Computed values

| Compound | Symmetry | Case | Functional | Remark | Electron effective mass [m0] |
|---|---|---|---|---|---|
| NiPtHf2Si2 | R3m | - | r²SCAN | doubtful | 1.02 |
| Mg8SeTe7 | Pmm2 | - | mTASK | doubtful | 0.36 |
| Ba2MgAs2 | Cmc21 | - | GGA-PBEsol | - | 0.40 |
| K2TeF2Cl4 | I4/mmm | - | HSE | - | 0.82 |
| GeH2F2 | C2/m | - | MS0 | - | 0.95 |
| WTl3O3F3 | R3 | pressure: 2 GPa | r²SCAN | - | 0.73 |
| CdLi2SiS2Se2 | Cc | (001) biaxial strain, ε = +1.5% | r²SCAN | - | 0.25 |
| CuRbF6 | R-3 | - | PBEsol+D3(BJ) | doubtful | 5.46 |
| Pb2Cd2HgSe5 | Cm | - | r²SCAN | - | 0.30 |
| Ga7P2As3Sb2 | Cm | - | r2SCAN-L | - | 0.05 |
| Pb5Se2I6 | C2/m | - | SCAN | - | 0.46 |
| ZrAg2MgSe4 | I-4 | biaxially strained by +3.6% in the (001) plane, cell otherwise fixed | AM05 | - | 0.68 |
| tetragonal PbTiO3 | P4mm | +0.75% shear strain between [110] and [001] | r2SCAN+SOC | doubtful | 1.04 |
| H2Ca2O3 | P-3m1 | +1.6% uniaxial strain along [11-20], other dimensions held | DFT-LDA | - | 0.50 |
| TaAuBr6 | R-3 | pressure: 8 GPa | mTASK | - | 0.85 |
| SrPbH2O2ClBr | P3m1 | -0.8% uniaxial strain along [11-20] | HSE | - | 0.51 |
| La6O6SeS2 | P-31m | - | GGA-PBEsol | - | 0.90 |
| Rh2I5Br | Cm | - | r²SCAN | - | 0.89 |
| PbRb2Te2 | Ibam | - | HSE | doubtful | 0.91 |
| C3H9Br2ITe | C2/c | - | BEEF-vdW | doubtful | 4.37 |
| SnTl2Cl6 | Fm-3m | (001) biaxial strain, ε = +1.5% | GGA-PBEsol | - | 0.43 |
| Li2GeTe3 | Cc | - | HSE | - | 0.50 |
| InAl5As3Sb3 | P3m1 | - | HSE | - | 0.12 |
| BaZnS2O8 | P-3 | - | TASK | - | 0.66 |